Computed values

Within LC-ωPBE-D3(BJ)/SMD//B3LYP-D4, the cleavage of the Zr–O bond by H2O2 (O–O bond retained) in water for the ZrF3-OZr(OH)3 cluster model of ZrO2 (pathway other than the lowest located, new ligand first coordinates at the metal center, 3 additional waters treated explicitly, 1 molar etchant) (remark: this method missed its lab check; the metal has fewer neighbors than in many solids, so may react far more easily than its film; the metal may hold too few waters; ωB97M-V's barriers on metals are below measured ones; forms with a further bridge, which can be much lower, were left out) is found to have a Gibbs free energy of activation ΔG‡ at 25 °C for the greatest climb from the reactants or any previously reached minimum of 57.3 kJ/mol.
Within rev-vdW-DF2 on r2SCAN+rVV10 geometries, one HF molecule on free-standing monolayer h-BN with a 13-atom hole (the three rings about one B) whose 9 rim atoms each carry one H (remark: r2SCAN+rVV10 missed its lab check on the few such cases measured; partly strain, at r2SCAN+rVV10's lattice constant; only a gas that has settled in a well meets a barrier) is found to have a permeation transition-state energy relative to the gas phase of -0.176 eV.
Within PBEsol ΔSCF on r2SCAN+rVV10 geometries, a C atom (in CH3Cl2Si; bonded to 3 H and Si) of reacted SiMeCl3 (split into CH3Cl2Si (on Si and Ti) and Cl (on Ti)) on bare C54-phase TiSi2(001) (0.64 nm⁻² coverage) (remark: not checked against measurements; the thin slab distorts; the surface is metastable, as it has a lower form; other products may be lower; a charge-transfer final state, so the main line may lie higher) is found to have a core-level C 1s binding-energy shift (relative to C bonded to 3 H and Si in gaseous SiMeCl3, after adding the adsorbate-free surface's work function) of -2.31 eV.
Within TASK, interstitial H near the Al2O3/Si(001) interface (7.9 Å into the Si from interface 2, lower (001) face of Si against Al2O3, bonded to 2 Si at charge +1 and to 1 Si at charge -1) (remark: one site in one model; a metastable level in HSE06; the same calculation in HSE06 missed its lab check) is found to have a defect level (0/-1) above EV of silicon of 0.56 eV.
Si-doped AlP (F-43m, 7.6×10²⁰ cm⁻³, 3.12% of P sites substituted) (ordered doping, neutral -43m-symmetry centers, lattice parameters constrained to undoped r2SCAN values, excluding spin-orbit coupling) was studied in HSE06 on r2SCAN geometries (remark: not checked against measurements; another form is close in energy, and other methods may prefer it; its carriers are neither clearly free nor bound; the valence band edge is ill-defined), where its shift due to doping of the lowest-energy minority-spin level arising from the splitting of the valence band maximum (VBM) equals -0.243 eV, its spectral weight of the lowest-energy component of the split valence band maximum in the minority-spin channel equals 48 %, its shift of the second-lowest minority-spin VBM-derived level upon doping equals 0.461 eV and its minority-spin spectral weight of the second-lowest level of the split valence band edge equals 51 %.
Within LC-ωPBE-D3(BJ)/SMD//B3LYP-D4, the rupture of the Ti–O linkage of Ti(OH)3–OSi(OH)3 (a molecular model of titanium silicate) on reaction with H3PO4 in water (pathway other than the lowest located, new ligand first coordinates at the metal center, 3 additional waters treated explicitly, 1 molar etchant) (remark: this method missed its lab check; the metal has fewer neighbors than in many solids, so may react far more easily than its film; the metal may hold too few waters; ωB97M-V's barriers on metals are below measured ones; forms with a further bridge, which can be much lower, were left out) is found to have a Gibbs free energy of activation ΔG‡ at 25 °C for the greatest climb from the reactants or any previously reached minimum of 47.3 kJ/mol.
Within PBEsol, the band of the antisymmetric C-H stretch of CH3 bonded to Si (6 modes per cell) at the reacting site before the step O-SiMe3* + Al2Me6 → O-Al2Me5* + SiMe4 (earlier: SiMe3(NMe2) binds at O-H and loses NMe2 as HNMe2) on alpha-cristobalite SiO2 (101) surface carrying 4.9 × 10¹⁴ single silanols/cm² (simulation cell of 1.6 nm²) (remark: not checked against measurements; rough, from few k-points) is found to have an infrared band strength per cell, summed over the two in-plane axes of 15 km/mol.
a Bi2Se3 monolayer on a polar single-layer α-In2Se3 substrate (1×1 on 1×1 supercell, polar layer strained to match, on reversing its polarization from pointing away from Bi2Se3 to pointing toward it) was studied in HSE06-D3(BJ) on r2SCAN+rVV10 geometries (remark: not checked against measurements), where its change in electrostatic potential discontinuity (vacuum above the slab minus vacuum below it) equals 2.609 V.
Within HSE06, In on Al's site in Al8SbAs7 (F-43m) (an ordered alloy, on the 16e site with 4 As neighbours at a mean 2.48 Å, with the pure elements as reservoirs) (remark: not checked against measurements) is found to have a defect formation energy E^f for a mid-gap Fermi level of 0.51 eV, an energetically most favorable charge state, Fermi level halfway between VBM and CBM of 0.00 e and a defect formation energy ΔHD,q (q = 0, EF = EV) of 0.51 eV.
Within PBEsol on rescaled r2SCAN geometries (VASP), In on Cd's site at the I2 stacking fault on (0001) in cadmium selenide (P63mc) (q = +1) (remark: not checked against measurements; uncertain by about 0.01 eV from the potential step across the fault) is found to have a dopant segregation energy at the site closest to the fault plane, taken from the side of the polar fault with the lower dopant energy, negative values meaning segregation is favored of 0.025 eV and a minimum segregation energy over sites near the planar fault, for the side of the polar fault on which the defect has the lower energy, negative if bound to the fault of 0.005 eV.
Within r2SCAN, a Ga atom (bonded to 4 O at 1.79 to 1.88 Å) in non-crystalline In–Ga–Zn oxide with [In]:[Ga]:[Zn] = 2:1:3 (quenched, defect-free, sample ID 4) (remark: such values missed their lab check; a learned potential made the glass) is found to have a ⁷¹Ga quadrupole coupling constant (C_Q) of -13.5 MHz and a quadrupole asymmetry parameter η of 0.82.
the gas-phase dissociative electron attachment e⁻ + Ti(SiH3)(NMe2)3 → Ti(SiH3)(NMe2)2⁻ + NMe2 was studied in B2GP-PLYP-D3(BJ)//ωB97X-D3(BJ) (remark: not checked against measurements), where its thermodynamic threshold energy at 0 K equals 3.21 eV.
The reaction P-O + HCl → P-Cl + H-O of one molecule with one P-O bond in borophosphosilicate glass with three B and two P to 14 Si (modelled as Si28B6P4O75) (at one 1.58 Å bond picked for a low product, with the attacked P bonded to 4 O, and the leaving O to 1 P and 1 Si at an angle of 122° to the bond) was studied in PBE0-D3(BJ) on r2SCAN+rVV10 geometries (remark: the glass is a bond-switching model; the molecule splits at another bond first), where its calculated product-state energy gap of the cell at the Gamma point equals 7.64 eV.
F on N's site next to In on Ga's site in wurtzite GaN (P63mc) (in its lowest form at each charge) was studied in HSE06 (remark: not checked against measurements), where its (+2/0) charge transition level above the VBM at -1.5% hydrostatic volume change equals 2.347 eV, its (+2/0) charge transition level above the VBM at +1.5% hydrostatic volume change equals 2.383 eV, its ε(+2/0) − E_VBM at -2% biaxial (001) strain equals 2.161 eV, its ε(+2/0) − E_VBM at +2% biaxial (001) strain equals 2.362 eV, its defect level E(+2/0) − Ev in the most stable orientation, uniaxially stressed along [100] to -1% strain equals 2.273 eV and its defect level E(+2/0) − Ev in the most stable orientation, uniaxially stressed along [100] to +1% strain equals 2.347 eV.
Mo(CH2CHCH2)Cp(CO)2 adsorbed on Mo(110) precovered with 11.4 O per nm² (1.75 nm² cell) was studied in rev-vdW-DF2 (remark: this method missed its lab check on clean surfaces; the layer rearranges into a higher form than its reference, and a lower one may exist; the layer has a lower arrangement that the search missed), where its E_ads (negative if bound) equals -1.57 eV.
the H-MoSTe/MoSe2 heterobilayer with AbA CaC stacking (top layer Te-Mo-S from the bottom up) (bottom-up stacking notation, uppercase anions, strained into a commensurate 1×1 cell) was studied in rev-vdW-DF2 (remark: not checked against measurements), where its VBM relative to the vacuum level above equals -6.159 eV and its conduction band edge with respect to the vacuum level above the slab equals -5.384 eV.
An O atom (neighbours Ga at 1.93 Å (which has 5 O), Ga at 1.97 Å (4 O), Zn at 2.05 Å (5 O), In at 2.19 Å (5 O)) in amorphous InGaZnO4 with a low mass density of 5.24 g cm⁻³ (quenched sample no. 1, free of defects, convolved with a 1 eV broadening function, energies calibrated on the observed peak of ZnO) was studied in r2SCAN with half a core hole (remark: not checked against measurements; a learned potential made the glass), where its O K-edge σ_abs at peak 1 of 2 equals 0.91 Mb and its absolute height of the 2nd of 2 peaks in the oxygen K-edge absorption spectrum equals 1.93 Mb.
Within DD-PBE0 on HSE06 geometries, Ir at the Ti position in rutile titania (charge +3, spin 1, about D2h symmetry, nucleus: O with 3 Ti at 1.94 to 2.00 Å, 4.56 Å from the atom with the most spin, mean of 8 alike) (remark: the ground state is unsure; the sign means little, as η is near 1) is found to have a ¹⁷O nuclear quadrupole coupling e²Qq/h of -1.27 MHz.
Within ωB97M-V/SMD//B3LYP-D4, HF-assisted aqueous H2O2 oxidation of Si-H in the Si(SiH3)2(OH)-H model cluster of silicon (stepwise oxidation mechanism, with 3 additional explicit waters, etchant as a preformed complex at 1 M) (remark: this method missed its lab check) is found to have a gas-phase ΔEel part of the activation Gibbs energy at 25 °C of 100.7 kJ/mol, a solvation part of ΔG_act (continuum model, T = 25 °C) of -29.7 kJ/mol, a vibrational zero-point term in the activation Gibbs energy at T = 25 °C of -7.2 kJ/mol, a ΔH‡_thermal (25 °C, excl. ZPE) of -0.2 kJ/mol and an entropic component of the activation free energy (−TΔS, 25 °C) of 51.7 kJ/mol.
The Ta–Y complex (Ta_{Hf}–Y_{Hf}) in m-hafnium dioxide (charge +1, spin 1/2, about C1 symmetry, nucleus: Ta with 7 O at 1.90 to 2.20 Å, part of the defect, 3.71 Å from the atom with the most spin) was studied in r2SCAN on HSE06 geometries (remark: transition-metal guests' couplings missed their lab check; the isotropic part lacks core polarization; in a test radical the isotropic part was over 25% off the all-electron value), where its axial component b of the ¹⁸¹Ta hyperfine tensor (A∥ = A_iso + 2b) equals 0.12 MHz.
Within DD-PBE0 on HSE06 geometries, interstitial Mn in diamond-cubic Ge (Fd-3m) (at the measured lattice, charge +1, spin 2, about C3v symmetry, nucleus: Ge with 4 Ge at 2.43 to 2.51 Å and 1 Mn at 2.59 Å, 2.59 Å from the atom with the most spin, mean of 3 alike) is found to have a net spin within the atom's Voronoi cell of 0.030 electrons.
A surface O atom (bonded to Ta, and to Hf of the adsorbate; level with the adsorbate-free surface's top heavy atom) beside the adsorbed product of the step O-H* + O-Hf(NEtMe)3* → (O)2Hf(NEtMe)2* + HNEtMe (earlier: Hf(NEtMe)4 binds at O-H and loses NEtMe as HNEtMe) on amorphous Ta2O5 surface at a coverage of 4.7 OH per nm² (0.79 nm⁻² coverage) was studied in r2SCAN ΔSCF on r2SCAN+rVV10 geometries (remark: its lab check passed, but had no case like this; one small patch, and a learned potential made the glass; the surface is metastable, as it has a lower form; the product may have lower forms), where its O 1s binding energy (referenced to the vacuum level of the adsorbate-free surface, calibrated to one measured line) equals 534.70 eV, its ΔEB(O 1s) relative to the substrate line equals -0.54 eV, its initial-state component of the O 1s binding energy shift with respect to the substrate line equals -0.60 eV and its final-state contribution to the O 1s core-level shift relative to the substrate peak equals 0.06 eV.
The Mg–H complex (Mg_{C}–H_{i}) in carbon (Fd-3m) (net spin moment: 1 μB for charge 0, 0 μB for charge -1) was studied in r2SCAN (remark: such energies were too low in their lab check), where its vertical emission energy for recombination of a conduction band electron with the defect in charge state 0 equals 2.60 eV, its vertical absorption energy for exciting an electron from the defect at charge -1 to the conduction band equals 2.79 eV, its vertical transition energy for radiative hole capture, initial charge state -1 equals 1.57 eV and its E_abs for hole photoemission to the valence band from q = 0 (vertical) equals 1.75 eV.
Within r2SCAN, an O atom (bonded to 1 In, 1 Ga and 2 Zn; 2.74 Å from the defect) at an O vacancy holding one H (charge -1; as H on metal; the missing O was bonded to 2 In and 2 Zn; nearest metals Zn at 1.7 Å, Zn at 2.0 Å, In at 2.1 Å, In at 2.1 Å and In at 3.1 Å) in non-crystalline In–Ga–Zn oxide with [In]:[Ga]:[Zn] = 1:1:2 (remark: not checked against measurements; a learned potential made the glass; it may ionize in a larger cell; metals trap two of the electrons, and in HSE06 such forms are almost never as stable as charge +1; without the cell's charged background, about 0.2 eV higher per unit of positive charge; with the core hole its sign may differ) is found to have an initial-state O 1s core-level binding energy shift relative to the O average in the defect-free film of 0.03 eV and a defect-induced initial-state shift in the O 1s binding energy of the same atom of 0.01 eV.
A surface Cu atom (bonded to 9 Cu, and to N of the adsorbate; level with the adsorbate-free surface's top heavy atom) beside intact adsorbed Co(CO)3(NO) on clean Cu(111) surface (1.14 nm⁻² coverage) was studied in r2SCAN+rVV10, where its shortest Cu-Cu bond distance equals 2.49 Å, its largest bonded Cu–Cu distance equals 2.64 Å and its interatomic distance of the Cu-N bond (substrate to adsorbate) equals 1.96 Å.
A Ga atom (with a share of the trapped electrons; neighbours O at 1.79, 1.91 and 2.03 Å; nearest metal Ga at 2.43 Å; 1.8 Å from the defect) at an O vacancy (charge 0; the missing O was bonded to 1 In and 2 Ga; nearest metals Ga at 1.3 Å, Ga at 1.8 Å, In at 2.4 Å, Ga at 3.3 Å and Ga at 3.6 Å) in amorphous In-Ga-O with In:Ga = 1:5 was studied in LAK on r2SCAN geometries (remark: such values missed their lab check; a learned potential made the glass), where its ⁷¹Ga quadrupole coupling constant (C_Q) equals -36.1 MHz and its quadrupole asymmetry parameter η equals 0.57.
Within r2SCAN with a full core hole, the O atom (of those within 4 Å) whose 1s level changes most at an O vacancy (charge +2) in amorphous In2O3 (remark: such values missed their lab check; a learned potential made the glass; some sites aren't minima in HSE06; some sites include a lasting rearrangement of the glass) is found to have an O K-edge NEXAFS centroid position (528 to 548 eV, broadened by 1 eV, energy axis calibrated on the experimental ZnO peak, mean of 29 absorbing sites) of 538.16 eV, a lowest O K-edge XAS centroid among 29 sites (528–548 eV window, 1 eV broadening, aligned to the experimental peak of ZnO) of 537.78 eV, a highest of 29 site-resolved oxygen K-edge absorption centroids (taken from 528 to 548 eV, spectra broadened by 1 eV and calibrated to the experimental ZnO peak) of 538.72 eV, a site-to-site variation (1σ) in the O K-edge XAS centroid energy across 29 sites of 0.23 eV, a spectral center of mass of the oxygen K-edge XAS within 528–548 eV, after 1 eV broadening and alignment to the measured ZnO peak, mean over the 17 oxygen sites 3-fold coordinated by indium of 538.23 eV and a spectral center of mass of the oxygen K-edge XAS within 528–548 eV, after 1 eV broadening and alignment to the measured ZnO peak, mean over the 11 oxygen sites 4-fold coordinated by indium of 538.07 eV.
Within LC-ωPBE-D3(BJ)/SMD//B3LYP-D4 with no outer waters, the formation of [MoO(C3H2O4)(H2O)3] from [Mo(OH)4(H2O)2] and C3H4O4 in aqueous solution with release of 2 H2O (ligand, in any protonation state: malonate) (remark: not checked against measurements, and ωB97M-V/SMD's mean absolute error on binding constants is 9.3 log units) is found to have a common logarithm of the reaction equilibrium constant at 25 °C of 9.1.
a bilayer of BiTeCl (Te-Bi-Cl from the bottom) on BiTeCl (Cl-Bi-Te from the bottom) in AcB AcB stacking (atomic planes listed from the bottom, A/B/C for anions and a/b/c for cations) was studied in r2SCAN+rVV10 (remark: not checked against measurements), where its energy relative to AcB CbA stacking equals -8.89 meV per unit cell, its interlayer distance between facing atomic planes equals 3.273 Å, its rigid-layer shear mode frequency equals 14.0 cm⁻¹ and its rigid-layer LBM frequency equals 22.1 cm⁻¹.
He trapped at a vacancy of Al in Al3 Ru2 (I4/mmm) (energetically most favorable Al site, He adjacent to 9 Al and 5 Ru) was studied in RPBE on rescaled r2SCAN geometries (remark: not checked against measurements), where its binding energy Eb between the vacancy and the He interstitial (zero-point vibrations omitted, positive if binding is favourable) equals 2.57 eV and its Eb(He–vacancy) for interstitial He (positive = bound, incl. r²SCAN ZPE) equals 2.58 eV.
V on Si's site at the 90° Shockley partial in silicon (Fd-3m) (Burgers vector 1/6⟨112⟩, line along ⟨110⟩, glide plane (111), core structure: glide set, with the single-period reconstruction, one defect per 15.4 Å of line) was studied in r2SCAN, where its dNN(V), bulk, q = -1 equals 2.43 Å, its Lowdin charge of V, bulk defect in charge state -1 equals 0.72 e and its Hirshfeld μ(V), bulk site, charge state -1 equals 1.90 μB.
an isolated N atom on unsupported monolayer WS2 (1H phase) with one upper-surface S vacancy was studied in RPBE-D3(0) on r2SCAN+rVV10 geometries (remark: r2SCAN+rVV10 missed the one such barrier measured; a lower path may be missing; the atom probably desorbs more easily than it passes; partly strain, at r2SCAN+rVV10's lattice constant), where its activation energy for crossing the sheet downward from its landing site equals 7.22 eV and its penetration barrier from the landing site, approaching from below equals 2.42 eV.